Q: What does DFT-HSE06 give for the (110) surface plane of Ag2AlMn2S6 (C2/m) (9.7 Å thin film) (remark: doubtful)?
A: The electron affinity χ is 5.5 eV.

Task: estimate the HISS result for the (11-20) surface plane of Cl6HgRbTl (P312) (10.2 Å thin film).
Answer: electron affinity χ 4.8 eV

Task: estimate the DFT-HSE06 result for the (110) surface plane of strontium pyroniobate (C2/m) (5.6 Å thin film).
Answer: electron affinity χ 2.0 eV

Q: What does vdW-DF-C09 give for a two-dimensional structure of I2S2Ti (P-1) (1 layer thick)?
A: The electron affinity χ is 5.0 eV.

Task: estimate the DFT-HSE06 result for the (001) surface plane of CsI3Yb (Pnma) (16.6 Å thin film) (remark: 4f levels left out).
Answer: electron affinity χ 2.2 eV

Q: What does DFT-r2SCAN give for the (010) surface plane of AsCuO4Pb (P-1) (11.4 Å thin film)?
A: The electron affinity χ is 3.4 eV.

Task: estimate the DFT-PBEsol result for a two-dimensional structure of Mo3S2Se4 (remark: doubtful).
Answer: electron affinity χ 3.7 eV

Task: estimate the HSEsol result for a two-dimensional structure of S2Sb (C2/m) (layer count 2).
Answer: electron affinity χ 3.3 eV

Q: What does SG4 give for the (100) surface of BaCaCdAsBi (Cmc21) (9.1 Å film)?
A: The electron affinity χ is 3.0 eV.

Q: What does optPBE-vdW give for a sheet of Zr6PS9Te2 (far pair) (remark: doubtful)?
A: The electron affinity χ is 5.1 eV.

Q: What does TASK give for the (101) surface plane of silver tetrabromomercurate (I-42m) (5.4 Å thin film)?
A: The electron affinity χ is 3.8 eV.

Q: What does optB86b-vdW give for the (11-20) surface of CsNaPH (P3m1) (20.3 Å film)?
A: The electron affinity χ is 2.3 eV.

Q: What does DFT-r2SCAN give for a (10-11) slab of Li2Na2PbSb2 (≈8-Å-thick layer with the outermost Li substituted by Ag, indices in the ordered crystal's lattice basis)?
A: The electron affinity χ is 3.5 eV.

Task: estimate the DFT (LDA) result for a two-dimensional structure of Br3CaTl (P21/m) (layer count 2).
Answer: electron affinity χ 3.0 eV

Task: estimate the rMS-RPBEl result for the (001) surface plane of copper(II) tantalate (P-1) (17.8 Å thin film) (remark: not the ground state).
Answer: electron affinity χ 3.8 eV

Q: What does DFT-HSE06 give for the (11-20) surface plane of HLaO (R-3m) (8.0 Å thin film)?
A: The electron affinity χ is 1.0 eV.

Q: What does DFT-r2SCAN give for the (001) surface plane of α-magnesium sesquicarbide (9.3 Å thin film)?
A: The electron affinity χ is 2.4 eV.

Q: What does HISS give for the (110) surface plane of AsHSr (P21/m) (15.8 Å thin film)?
A: The electron affinity χ is 2.5 eV.

Task: estimate the DFT-PBEsol result for a (11-20) slab of Ba4CaTe5 (~10 Å thick ({110} of the parent cubic lattice), outermost Ba replaced by Sr).
Answer: electron affinity χ 2.8 eV

Task: estimate the DFT-r2SCAN result for the (010) surface plane of AsRuSb (P21/c) (6.4 Å thin film).
Answer: electron affinity χ 4.7 eV

Task: estimate the DFT-HSE06 result for the (010) surface of Ge2Bi2Se5 (Cm) (8.6 Å film).
Answer: electron affinity χ 4.2 eV

Task: estimate the HSEsol result for a sheet of SrH2S2 (P-3m1) (2 layers).
Answer: electron affinity χ 1.2 eV

Q: What does HSE12 give for the (100) surface of ScSeS (P-1) (14.9 Å film)?
A: The electron affinity χ is 3.3 eV.

Task: estimate the DFT-HSE06 result for the (100) surface plane of F5K2NaOTi (I4mm) (11.7 Å thin film).
Answer: electron affinity χ 2.1 eV